Computed values

With DFT-r2SCAN, we obtain for a neutral Al antisite on the In site (Al<sub>In</sub>) (site 2 of 2) in InAl<sub>2</sub>N<sub>3</sub> [R3] (24-atom supercell, elemental reference states) a defect formation enthalpy ΔH<sub>f</sub> of -3.40 eV.
With DFT-PBEsol, we obtain for a neutral Si-on-Ge antisite (site 5 of 11) in Sn2Ge11Si3 [Pm] (32-atom cell, from the pure elements) a defect formation enthalpy ΔH<sub>f</sub> of 0.13 eV.
With PET-OMat-S (machine-learned potential), we obtain for a neutral Se vacancy (next to 3 Mn and 1 V) in MnVSe3 [Pm] (30-atom cell, from the pure elements) (remark: doubtful: it includes the strain energy of another functional's geometry) a defect formation enthalpy ΔH<sub>f</sub> of 1.90 eV.
Calculations on a neutral Hf vacancy defect (v<sub>Hf</sub>) (site 3 of 3) in Hf<sub>6</sub>TiC<sub>7</sub> [R-3m] (42-atom supercell, elemental reference states) with DFT-r2SCAN yield a defect formation enthalpy ΔH<sub>f</sub> of 9.98 eV.
With SevenNet-0 (machine-learned potential), we obtain for a neutral Fe vacancy (next to 4 Al, 2 Fe and 2 Ga) in Fe5GaAl2 [I4/mmm] (32-atom cell, from the pure elements) a defect formation enthalpy ΔH<sub>f</sub> of 0.53 eV.
Calculations on a neutral Pt-on-Zr antisite in Zr2PtS6 [P-3m1] (36-atom cell, from the pure elements) with r2SCAN+rVV10 yield a defect formation enthalpy ΔH<sub>f</sub> of 5.14 eV.
With DFT-HSE06, we obtain for a neutral N interstitial in La4Si3 [I-43d] (28-atom cell, La-rich) (remark: doubtful: it includes the strain energy of another functional's geometry) a defect formation enthalpy ΔH<sub>f</sub> of -0.77 eV.
Calculations on a neutral Si vacancy defect (v<sub>Si</sub>) (next to 2 Ge and 2 Si) in GeSi<sub>2</sub> [P2/m] (Ge-rich case, periodic cell with 48 atoms) with DFT-HSE06 (remark: doubtful: it includes the strain energy of another functional's geometry) yield a defect formation enthalpy ΔH<sub>f</sub> of 3.76 eV.
With DFT-r2SCAN, we obtain for a neutral Zr vacancy defect (v<sub>Zr</sub>) in ZrNb<sub>2</sub>C<sub>3</sub> [Immm] (30-atom supercell, elemental reference states) a defect formation enthalpy ΔH<sub>f</sub> of 5.96 eV.
With DFT (LDA), we obtain for a neutral Ge vacancy defect (v<sub>Ge</sub>) in Mn<sub>5</sub>FeGe<sub>3</sub> [P6<sub>3</sub>/mcm] (36-atom supercell, elemental reference states) (remark: doubtful: it includes the strain energy of another functional's geometry) a defect formation enthalpy ΔH<sub>f</sub> of 2.00 eV.
Calculations on a neutral Nb-on-Al antisite (next to 8 Al, 3 Nb and 1 W) in TiNb2WAl12 [Cmm2] (48-atom cell, from the pure elements) with DFT-r2SCAN yield a defect formation enthalpy ΔH<sub>f</sub> of 1.38 eV.
With DFT-r2SCAN, we obtain for a neutral Sn vacancy defect (v<sub>Sn</sub>) (site 2 of 3) in Pb<sub>3</sub>CdSn<sub>3</sub>Te<sub>7</sub> [P1] (28-atom supercell, elemental reference states) a defect formation enthalpy ΔH<sub>f</sub> of 1.06 eV.
Calculations on a neutral Sc vacancy defect (v<sub>Sc</sub>) (site 2 of 3) in Sc<sub>5</sub>Ru<sub>4</sub>Ga [P4/mmm] (40-atom supercell, elemental reference states) with PET-OMAD-S (machine-learned potential) yield a defect formation enthalpy ΔH<sub>f</sub> of 5.09 eV.
Calculations on a neutral W vacancy in WTiMo2Te8 [P-6m2] (48-atom cell, from the pure elements) with optB86b-vdW (remark: doubtful: it includes the strain energy of another functional's geometry) yield a defect formation enthalpy ΔH<sub>f</sub> of 2.35 eV.
Calculations on a neutral Mg vacancy in MgGa2SnN4 [Pm] (32-atom cell, from the pure elements) with DFT-PBEsol yield a defect formation enthalpy ΔH<sub>f</sub> of 6.60 eV.
With r2SCAN+SOC, we obtain for a neutral N vacancy defect (v<sub>N</sub>) (site 6 of 6) in HfZr<sub>4</sub>TiN<sub>6</sub> [P3m1] (36-atom supercell, elemental reference states) a defect formation enthalpy ΔH<sub>f</sub> of 3.59 eV.
Calculations on a neutral Ta vacancy in a sheet of NiTa2S6 (27-atom cell, from the pure elements) with DFT-HSE06 (remark: doubtful: it includes the strain energy of another functional's geometry) yield a defect formation enthalpy ΔH<sub>f</sub> of 7.07 eV.
With DFT-PBEsol, we obtain for a neutral Al antisite on the Sc site (Al<sub>Sc</sub>) in YSc<sub>2</sub>AlN<sub>4</sub> [R-3m] (32-atom supercell, elemental reference states) a defect formation enthalpy ΔH<sub>f</sub> of 2.21 eV.
Calculations on a neutral Sc antisite on the Se site (Sc<sub>Se</sub>) in YScSe<sub>2</sub> [P-3m1] (36-atom supercell, elemental reference states) with DFT-PBEsol yield a defect formation enthalpy ΔH<sub>f</sub> of 6.57 eV.
With DFT-r2SCAN, we obtain for a neutral Ca vacancy defect (v<sub>Ca</sub>) in Ca<sub>2</sub>LaAlN [P4/mmm] (30-atom supercell, elemental reference states) a defect formation enthalpy ΔH<sub>f</sub> of 2.44 eV.
With AM05, we obtain for a neutral In vacancy defect (v<sub>In</sub>) (site 3 of 3) in In<sub>5</sub>P<sub>3</sub>Sb<sub>2</sub> [C2] (40-atom supercell, elemental reference states) (remark: doubtful: it includes the strain energy of another functional's geometry) a defect formation enthalpy ΔH<sub>f</sub> of 3.27 eV.
Calculations on a neutral Bi antisite on the Te site (Bi<sub>Te</sub>) in La<sub>2</sub>BiTe [I4<sub>1</sub>/amd] (32-atom supercell, elemental reference states) with DFT-r2SCAN yield a defect formation enthalpy ΔH<sub>f</sub> of 1.03 eV.
With DFT-HSE06, we obtain for a neutral C interstitial defect (C<sub>i</sub>) in Sc<sub>2</sub>AgGa [Fm-3m] (32-atom supercell, elemental reference states) (remark: doubtful: it includes the strain energy of another functional's geometry) a defect formation enthalpy ΔH<sub>f</sub> of 0.54 eV.
With DFT-PBEsol, we obtain for a neutral Au vacancy defect (v<sub>Au</sub>) in NaAuGe [Imm2] (24-atom supercell, elemental reference states) a defect formation enthalpy ΔH<sub>f</sub> of 1.36 eV.
Calculations on a neutral H vacancy defect (v<sub>H</sub>) (site 1 of 2) in triclinic hilgardite (Ca<sub>2</sub>H<sub>2</sub>B<sub>5</sub>O<sub>10</sub>Cl) [P1] (40-atom supercell, elemental reference states) with LAK (remark: doubtful: it includes the strain energy of another functional's geometry) yield a defect formation enthalpy ΔH<sub>f</sub> of 2.97 eV.
Calculations on a neutral Y vacancy defect (v<sub>Y</sub>) in YRuIn<sub>3</sub> [Pm-3m] (30-atom supercell, elemental reference states) with DFT-HSE06 (remark: doubtful: it includes the strain energy of another functional's geometry) yield a defect formation enthalpy ΔH<sub>f</sub> of 2.10 eV.
With BEEF-vdW, we obtain for a neutral Cu antisite on the Mg site (Cu<sub>Mg</sub>) in Mg<sub>2</sub>Pd<sub>3</sub>Cu<sub>3</sub> [Pmmm] (32-atom supercell, elemental reference states) (remark: doubtful: it includes the strain energy of another functional's geometry) a defect formation enthalpy ΔH<sub>f</sub> of 0.99 eV.
Calculations on a neutral Mo vacancy defect (v<sub>Mo</sub>) in ZrMoSeTe<sub>3</sub> [P3m1] (24-atom supercell, elemental reference states) with DFT-r2SCAN (remark: doubtful: it includes the strain energy of another functional's geometry) yield a defect formation enthalpy ΔH<sub>f</sub> of 3.23 eV.
Calculations on a neutral Ir vacancy (4-fold site) in SrIr2In2 [P4/nmm] (30-atom cell, from the pure elements) with r2SCAN+D3(BJ)-ATM yield a defect formation enthalpy ΔH<sub>f</sub> of -0.04 eV.
With DFT-HSE06, we obtain for a neutral Zr vacancy in ZrPd3Ge3Si [Pm] (32-atom cell, from the pure elements) (remark: doubtful: it includes the strain energy of another functional's geometry) a defect formation enthalpy ΔH<sub>f</sub> of 2.21 eV.
With BEEF-vdW, we obtain for a neutral Pt vacancy defect (v<sub>Pt</sub>) (site 2 of 3) in SnPt<sub>3</sub>Se<sub>8</sub> [P2/m] (24-atom supercell, elemental reference states) (remark: doubtful: it includes the strain energy of another functional's geometry) a defect formation enthalpy ΔH<sub>f</sub> of 2.99 eV.
Calculations on a neutral Ga antisite on the P site (Ga<sub>P</sub>) (site 1 of 4) in In<sub>6</sub>GaP<sub>4</sub>As<sub>3</sub> [P1] (28-atom supercell, elemental reference states) with MACE-MPA-0+D3(BJ) (machine-learned potential) yield a defect formation enthalpy ΔH<sub>f</sub> of 1.24 eV.